First-principles data

| Crystal | Case | Theory | Remark | Result |
|---|---|---|---|---|
| gas-phase ligand exchange between Nb(CH3)3Cl2 and AlCl3 to form Nb(CH3)2Cl3 and Al(CH3)Cl2 | - | PBE0-D3(BJ)//ωB97X-D3(BJ) | not checked against measurements | Δ_rH(298 K) -15.6 kJ/mol |
| one Ir atom on free-standing graphene with a 21.8° tilt boundary of pentagons and heptagons | at the transition state for passing through | r²SCAN+rVV10 | - | perpendicular distance from the mid-plane of the sheet 0.17 angstrom; Bader charge of Ir 0.78 e; Hirshfeld magnetic moment of Ir 0.00 μ_B; total magnetic moment 0 μ_B; r_min(Ir–C) 1.91 angstrom; deformation energy of the sheet 11.82 eV |
| m-HfO2 | iridium incorporated on the hafnium sublattice (IrHf), total magnetization (μB): 1 for q = 0, 0 for q = -1 | HSE | such values missed their lab check | lattice relaxation energy in charge state 0, starting from the relaxed structure of charge state -1 0.85 eV; Huang–Rhys factor S for relaxation in charge state 0 from the geometry of charge state -1 18; effective vibrational energy ħΩ of the charge 0 state along the 0/-1 configuration coordinate 39 meV; lattice relaxation energy in charge state -1, starting from the relaxed structure of charge state 0 0.88 eV; Huang–Rhys factor S for relaxation in charge state -1 from the geometry of charge state 0 19; effective vibrational energy ħΩ of the charge -1 state along the 0/-1 configuration coordinate 38 meV |
| amorphous In-Ga-Zn-O (In:Ga:Zn = 2:2:1) | In atom (bonded to 6 O at 2.12 to 2.33 Å), quenched, defect-free, sample ID 8 | LAK on r²SCAN geometries | such values missed their lab check, which had only other elements; a learned potential made the glass; the sign means little, as η is near 1 | ¹¹⁵In NMR quadrupolar coupling parameter C_Q 160 MHz |